DFT results

According to HSE06, ordered Sr$_{0.75}$Ca$_{0.25}$O (space group #221) (uniaxial [001] strain of +0.5%) has a density of 4.617 g/cm³, a mean distance to the nearest neighbour of 2.540 Å, a shortest distance from Ca to its first shell of neighbours of 2.540 Å, a longest distance from Ca to its first shell of neighbours of 2.556 Å and a mean transverse strain of -0.120 %.

According to PBEsol, CrO$_6$Pb$_2$Sb (space group #12) has a mean distance from the Pb site to its 12 nearest neighbours of 2.805 Å.

According to PBEsol, CuIn$_2$SnSr (space group #107) has a volume of 24.4 Å³ per atom.

At the optB88-vdW level, InAl2BN4 (space group P-42m) (+3% biaxial strain in the (001) plane) shows an energy relative to the unstrained cell of 17.36 meV/atom and a mean in-plane stress, positive in tension of 8.691 GPa.

According to r²SCAN, ordered SnS$_{0.8}$Se$_{0.2}$ (space group #166) has a formation energy of -0.41 eV per atom.

According to DD-PBE0, Ba4ClF7 (space group Pm) has a theoretical band gap of 9.73 eV.

At the r²SCAN level, NW$_2$ (space group #58) (cell parameters taken from Nb$_2$N) shows a phonon-limited resistivity at 300 K of 67.0 μΩ cm. In the lab, unstrained NW2 (β, Fm-3m) shows a resistivity of 71 μΩ cm (298 K).

At the r2SCAN+D3(BJ) level, PtS$_4$Sn (space group #164) (at 2 gigapascals) shows a change in volume of -5.349 %.

At the HSE06 level, Nb6C2ON3 (space group Cm) (+1.2% biaxial strain in the (001) plane) shows a density of states within about 0.4 eV of the Fermi level of 0.118 states/eV per atom, an energy relative to the unstrained cell of 5.877 meV/atom and a mean in-plane stress, positive in tension of 6.783 GPa.

At the PET-MAD-S 1.6 (machine-learned potential) level, Al$_3$As$_2$P (space group #44) shows a shear modulus (Hill average) of 42.32 GPa, a Young's modulus (Hill average) of 106.0 GPa, a Poisson's ratio (Hill average) of 0.252, a Vickers hardness (empirical estimate) of 6.390 GPa, a longitudinal speed of sound in a polycrystal of 6.239 km/s and a transverse speed of sound in a polycrystal of 3.593 km/s.

At the SevenNet-0 (machine-learned potential) level, AuCa$_2$P$_2$Pt (space group #187) (+1.5% (001) biaxial strain) shows a volume of 21.1 Å³ per atom.

According to MGGAC, Cd$_2$MgSe$_3$ (space group #36) (-2% (001) biaxial strain) has a theoretical smallest direct gap of 2.550 eV.